Calculated properties

With BEEF-vdW on rev-vdW-DF2 geometries, we obtain for an ordered monolayer of the carboxylic acid C13H23F3O2 (R-COOH → RCOO* + H*, R = 12,12,12-trifluorododecyl, H* on a surface anion) on bare w-ZnO(10-10) (coverage 2.98 molecules nm⁻², 1 per surface cell) (remark: this kind of calculation missed its lab check; such changes were mostly too negative) a surface-dipole contribution to the work function change on coating (vacuum-level step, no band bending) of -0.06 eV.
With DFT (r2SCAN), we obtain for GaAs (F-43m) with Ca replacing 1.56% of the Ga atoms (3.4×10²⁰ cm⁻³) (neutral dopants arranged periodically, fixed undoped r2SCAN cell, without spin-orbit interaction) (remark: not checked against measurements) a valence band maximum relative to the Fermi level of 0.106 eV and an εc − εF of 1.018 eV.
With TASK, we obtain for interstitial O near the Al₂O₃/As-terminated In₀.₅Ga₀.₅As(001) interface (8.6 Å into the In0.5Ga0.5As from interface 1, the upper As-terminated (001) face of In0.5Ga0.5As against Al2O3, bonded to 1 As + 1 Ga at charge 0, bonded to 2 Ga + 2 In at charge -2) (remark: one site in one model; one charge is only metastable; its depth differs with its charge; the same calculation in HSE06 missed its lab check) an E(0/-2) − EV, with EV of In₀.₅Ga₀.₅As of 1.01 eV.
Calculations on the aqueous reaction H3PO4 + Si(OH)3(OSi(OH)(OSi(OH)3)2) → Si(OH)(OSi(OH)3)2(OP(O)(OH)2) + Si(OH)4 (in pure water, 1 M undissociated molecules, continuum solvation only) with ωB97M-V/SMD//B3LYP-D4 (remark: checked against only a few measurements) yield a reaction free energy at 25 °C of 2.8 kJ mol⁻¹ and a reaction electronic energy of 3.3 kJ mol⁻¹.
Calculations on an H atom (neighbours Ga at 1.52 Å (which has 3 O); nearest O at 2.22 and 2.63 Å) at an O vacancy holding one H (charge -1; as H on metal; the missing O was bonded to 2 In and 2 Ga; nearest metals In at 1.8 Å, Ga at 2.0 Å, In at 2.1 Å, Ga at 2.5 Å and Ga at 3.7 Å) in amorphous In-Ga oxide (In:Ga = 1:2) with LAK on r2SCAN geometries (remark: such values missed their lab check, which had only other elements; a learned potential made the glass; metals trap two of the electrons, and in HSE06 such forms are almost never as stable as charge +1) yield a ²H quadrupole coupling constant C_Q of 0.094 MHz and a η (EFG) of 0.04.
With one-shot HSE06 on r2SCAN+rVV10 orbitals and geometries, we obtain for a substrate-free film of 8 cation planes cut parallel to (100) from a halite-type AlN crystal (Fm-3m) (2 adsorbed HF per face in a 2×2 cell (32 Å²)) (remark: not checked against measurements; it may have no barrier to the lower form; only metastable) a surface energy γ (mean of both faces, relative to the crystal and free HF at 0 K) of 0.19 J/m², an energy relative to bulk wurtzite (P63mc) and isolated HF at 0 K of 338.4 meV per cation and an energy of adsorption on the initially bare film, per HF (negative when energetically favoured) of -1.316 eV.
With DFT (r2SCAN), we obtain for an O atom (bonded to 4 Zn; 3.36 Å from the defect) at an O vacancy holding two H (charge 0; as two H on metals; the missing O was bonded to 2 In and 2 Zn; nearest metals Zn at 2.1 Å, Zn at 2.1 Å, In at 2.2 Å, In at 2.8 Å and Zn at 3.2 Å) in amorphous indium zinc oxide with an atomic In:Zn ratio of 1:5 (remark: not checked against measurements; a learned potential made the glass; with the core hole its sign may differ) an initial-state O 1s core-level binding energy shift relative to the O average in the defect-free film of 0.17 eV and an initial-state chemical shift of the O 1s XPS binding energy from the same atom's defect-free value of 0.10 eV.
With PBEsol on r2SCAN geometries, we obtain for V migration by the vacancy mechanism in Ru2Al3 [I4/mmm] (on Ru's site, paired with a vacancy of Ru) (remark: the same calculation in r2SCAN missed its lab check; an upper bound) an activation energy of diffusion at a fixed vacancy concentration of 3.15 eV.
With r2SCAN+rVV10, we obtain for Hf on Ga's site in GaAlSb2 [P-4m2] (an ordered alloy) a no. of unpaired electrons for defect charge +1 of 0.0, a no. of unpaired electrons for defect charge 0 of 1 and a local magnetic moment on the Hf atom in charge state 0, within its PAW sphere of 0.47 μ_B.
With rev-vdW-DF2, we obtain for Al(CH3CH(CH2)CH3) adsorbed on Al-terminated NiAl(100) (remark: this method missed its lab check) a formation energy w.r.t. Al(s) + CH₄(g) + H₂(g) of 1.24 eV.
Calculations on Si₂Cl₆(ads) → 2 SiCl₃(ads) on TaSi₂(10-12) (Si-terminated) with a preadsorbed Br coverage of 6.5 nm⁻² (slab cell with a surface area of 1.53 nm²) with RPBE//rev-vdW-DF2 (remark: the surface itself rearranges; the layer rearranges into a higher form than its reference, and a lower one may exist; further bonds break past the saddle; the reactant is unbound in this method, so this means little) yield an activation barrier relative to the adsorbed reactant of 4.66 eV.
Calculations on a substitutional H atom in the topmost atomic layer of the stepped Ir(211) surface (H in a side position in the vacancy, including vacancy formation) with BEEF-vdW on rescaled rev-vdW-DF2 geometries (remark: the same calculation in rev-vdW-DF2 missed its lab check on pure metals) yield a defect formation energy of substitutional H at Ir site, referenced to gaseous ½ H₂ and elemental solid Ir of -0.11 eV and an energy of segregation from the corresponding site 4.6 Å deep to this site (negative if favorable) of -2.24 eV.
With rev-vdW-DF2, we obtain for the reaction HCHO* → HCO* + H* on Ru(0001) precovered with 3.1 Me-amd per nm² (1.59 nm² cell, Me-amd: N,N'-dimethylacetamidinate) (remark: this method missed its lab check on clean surfaces' barriers) an activation barrier relative to the adsorbed reactant of 0.05 eV.
Calculations on *CoH(PF₃)₄ decomposition to *CoH(PF₃)₃ + *PF₃ over the Si-terminated (111) facet of CoSi₂ already covered by 6.1 Co adatoms per nm² (slab cell with a surface area of 1.49 nm²) with r2SCAN+rVV10//rev-vdW-DF2 (remark: the same calculation in rev-vdW-DF2 missed its lab check on clean surfaces' barriers; may include the slab's own magnetism; an adsorbed state may be short-lived; the program warned about an electronic state; no saddle, as the path falls straight to the products; further bonds break past the saddle; the top lies below the separated reactants or products) yield a forward barrier on the proposed reaction coordinate, measured from the adsorbed reactant of -0.10 eV.
Calculations on interstitial Au in amorphous Si₂N₂O (midgap Fermi level) with PBEsol on r2SCAN geometries (remark: not checked against measurements; a learned potential made the glass; no lower charge was tried) yield a thermodynamically stable charge state of -1 e.
Calculations on a slab model of the orthorhombic Pbcn Hf₀.₅Zr₀.₅O₂ (101) surface (free-standing, 8 cation layers) (hkl relative to a 4.9 Å × 5.7 Å × 5.2 Å cell, alternating Hf and Zr cation planes, each surface covered with 2 H₂O per 41 Å² cell) with one-shot HSE06 on r2SCAN+rVV10 orbitals and geometries (remark: the same calculation in r2SCAN+rVV10 missed its lab check; the bare film is only metastable; it may have no barrier to the lower form; only metastable) yield an energy of adsorption on the initially bare film, per H₂O (negative when energetically favoured) of -1.551 eV.
With r2SCAN+rVV10, we obtain for a surface Ga atom (bonded to 4 O, and to O of the adsorbate; 1.9 Å below the adsorbate-free surface's top heavy atom) beside the adsorbed product of the step OH* + EtOH → OEt* + H2O on hydroxyl-covered β-Ga₂O₃(010) slab with 5.8 terminal and 5.8 bridging OH per nm² of surface (0.73 nm⁻² coverage) (remark: the product may have lower forms) a shortest Ga-O bond distance of 1.87 Å, a longest Ga–O bond of 2.07 Å and a surface–adsorbate Ga–O bond length of 1.86 Å.
Calculations on B trapped at a vacancy of C in HfC [Fm-3m] (B next to 6 Hf) with DFT (r2SCAN) yield a B vibrational energy ħω (lowest of three modes, frozen host lattice) of 74 meV, a second-lowest of the three local vibrational mode energies of B (host atoms fixed) of 74 meV and a ħω_max of the three B modes (fixed host) of 74 meV.
With RPBE on r2SCAN geometries, we obtain for Zr on Sc's site in Al3Sc [Pm-3m] (rich limits set by the pure elements or spontaneous vacancies, ignoring other compounds) (remark: not checked against measurements) a solution energy of Zr under Al-rich conditions, relative to bulk Zr of -1.90 eV and a solution energy of Zr under Sc-rich conditions, relative to bulk Zr of -0.15 eV.
Calculations on the band of the C-C stretch of CH3 bonded to C (the lower in wavenumber of 2 such; one mode per cell) at the reacting site after the step O-H* + Ru(EtCp)(dmpd) → O-Ru(dmpd)* + EtCpH (dmpd = 2,4-dimethylpentadienyl) on α-cristobalite SiO2(101) with 4.9 single silanols per nm² (1.6 nm² cell) with rev-vdW-DF2 (remark: such values missed their lab check in r2SCAN+rVV10; the product may have lower forms) yield a band position (harmonic approximation) of 860 1/cm.
With ωB97X-D3(BJ), we obtain for the product complex of the gas-phase ligand exchange Ir(Me-amd)(CO)2 + Zn(C2H5)2 → Ir(C2H5)(CO)2 + Zn(Me-amd)(C2H5) (singlet; Me-amd: N,N'-dimethylacetamidinate) an entropy difference ΔS vs. free reactants (298 K, 1 bar) of -208.3 J/(mol K), a d(Ir–Zn) of the additional bond between the reactants of 2.51 Å, an Ir-Zn MBO (additional reactant–reactant bond) of 0.44 and an overall charge on the first reactant's atoms by Hirshfeld (stockholder) partitioning of 0.00 e.
Calculations on the etch step PF3(g) → F (on 1 Si) + PF2 (on 1 C) (PF3 breaking its P-F bond) on bare (11-20)-oriented 4H-SiC (1.07 nm² slab cell) with rev-vdW-DF2//r2SCAN+rVV10 (remark: not checked against measurements) yield a binding energy of the reactant on the surface before reaction (negative if bound) of -0.60 eV and a ΔE_rxn (separated reactants → product) of -2.47 eV.
With LAK with a full core hole on r2SCAN geometries, we obtain for a hydroxyl's O at interstitial H (charge +1) in amorphous In-Ga oxide (In:Ga = 1:1) (remark: such values missed their lab check; a learned potential made the glass; some sites include a lasting rearrangement of the glass) an arithmetic mean of the oxygen K-edge onsets of 32 sites (defined at 0.25 Mb, 1 eV spectral broadening, energy axis calibrated with the measured ZnO peak) of 533.45 eV, a minimum O K-edge absorption onset over 32 sites (cross-section threshold 0.25 Mb, 1 eV broadening, calibrated to the measured ZnO peak) of 532.39 eV, an upper end of the range of oxygen K-edge onsets across 32 sites (defined at 0.25 Mb, 1 eV spectral broadening, energy axis calibrated with the measured ZnO peak) of 534.33 eV, a SD (1σ) of the O K-edge XANES onset energy over 32 sites of 0.41 eV, an O K-edge onset for O bonded to 2 In (σ = 0.25 Mb, 1 eV broadening, calibrated to expt. ZnO peak, avg. of 5 sites) of 533.03 eV and an O K-edge XANES onset at 0.25 Mb (mean of the 9 sites with 2 In and 1 Ga nearest neighbours, broadened by 1 eV, energy scale aligned to the measured ZnO peak) of 533.67 eV.
With DFT (r2SCAN), we obtain for P migration by the interstitial mechanism in cubic BAs [F-43m] (path: the lowest for long-range travel, charge +1) (remark: a rival form or path lies close; not checked against measurements) a migration barrier at a hydrostatic volumetric strain of -1.5% of 1.373 eV, a migration barrier at a hydrostatic volumetric strain of +1.5% of 1.509 eV, an Em at +2% biaxial (001) in-plane strain, most favourable orientation of 1.689 eV, a migration energy at -1% strain under uniaxial stress along [110], most favorable orientation of 1.414 eV and a migration energy at +1% strain under uniaxial stress along [110], most favorable orientation of 1.404 eV.
Calculations on lone potassium adatom on suspended monolayer 1H-MoTe₂ with a molybdenum monovacancy with HSE06+rVV10 on r2SCAN+rVV10 geometries (remark: not checked against measurements; assumes that the spin changes freely) yield a trans-sheet penetration energy barrier measured from the as-landed position of 2.70 eV.
Calculations on Lomer edge dislocation with an He interstitial in cubic germanium (Ge) [Fd-3m] (Burgers vector 1/2⟨110⟩, line along ⟨110⟩, glide plane (001), core structure: 5/7 ring, one defect per 16.1 Å of line) with dielectric-dependent r2SCAN hybrid on r2SCAN geometries (remark: the same calculation in r2SCAN missed its lab check in Si; an electronic state is unsure; the crystal between the cell's cores is strongly sheared) yield an Eb to the dislocation (q = 0, Eb > 0 attractive) of 0.56 eV.
Calculations on an O atom (bonded to 1 In, 1 Ga and 2 Zn; 3.67 Å from the defect) at an O vacancy holding one H (charge +1; as H on metal; the missing O was bonded to 1 Ga and 2 Zn; nearest metals Ga at 1.8 Å, Zn at 2.1 Å, Zn at 2.8 Å, Zn at 3.2 Å and Zn at 3.3 Å) in amorphous In-Ga-Zn oxide (In:Ga:Zn = 1:1:4) with LAK on r2SCAN geometries (remark: such values missed their lab check; a learned potential made the glass) yield an oxygen-17 quadrupolar coupling C_Q of 2.60 MHz.
With DFT (r2SCAN), we obtain for an In atom (bonded to 5 O; to 6 O without the defect; 3.83 Å from the defect) at an O vacancy with one H 2.3 Å away (charge -1; as H on metal; the missing O was bonded to 1 In and 3 Zn; the metals nearest to the vacant site are In at 1.5 Å, Zn at 1.7 Å, Zn at 1.9 Å, Zn at 2.4 Å and Zn at 3.4 Å) in amorphous In-Zn oxide (In:Zn = 1:1) (remark: not checked against measurements; a learned potential made the glass; it may ionize in a larger cell; metals trap two of the electrons, and in HSE06 such forms are almost never as stable as charge +1; without the cell's charged background, about 0.2 eV higher per unit of positive charge; with the core hole its sign may differ) an initial-state In 1s core-level binding energy shift relative to the In average in the defect-free film of 0.15 eV and an initial-state chemical shift of the In 1s XPS binding energy from the same atom's defect-free value of 0.34 eV.
Calculations on m-phase HfO₂ with P21/c symmetry (epitaxially strained to the (101) plane of the polar phase at +3% biaxial strain, in its own lowest-energy orientation) with HSE06 on r2SCAN+rVV10 geometries (remark: not checked against measurements) yield an energy above the polar Pca2_1 film of -38.6 meV per formula unit.
Calculations on an Y-on-Zr substitution in zircon-type ZrSiO₄ (N↑ − N↓ equivalent to 2 μB at q = +1 and 1 μB at q = 0) with DD-r2SCAN (remark: such values missed their lab check) yield a ħΩ (charge +1, +1/0 configuration coordinate) of 37 meV, a relaxation energy in charge state 0, from the equilibrium geometry of charge state +1 of 1.46 eV, a Huang–Rhys factor in charge state 0, starting from the geometry of charge state +1 of 30, a ħΩ (charge 0, +1/0 configuration coordinate) of 43 meV and a PL FWHM (0 K, electron capture, initial charge +1) of 0.65 eV.
With HSE06+D3(BJ), we obtain for W on Hf's site near the interface of amorphous HfO2 on monolayer WSe2 (2.7 Å into the amorphous HfO2 from interface 1, at a site bonded to 7 O) (remark: one site in one model) a total spin magnetic moment (q = -1) of 1 μ_B, a nearest-neighbour distance of the W atom (W–O), q = -1 of 1.931 Å, an IAO-based partial atomic charge on W at total charge -1 of 1.29 e and a Hirshfeld spin moment of the W atom carrying the most spin, charge state -1 of 0.75 μ_B.
With HISS, we obtain for a Fe-on-Ge substitution in rutile germanium oxide (total magnetic moment 2 μB for q = 0 and 3 μB for q = -1, metastable configuration at q = -1) (remark: a lower electronic state was found) a total mass-weighted distortion ΔQ (0/-1) of 1.31 amu^½ Å and a largest atom displacement on changing charge state, 0/-1 of 0.14 Å.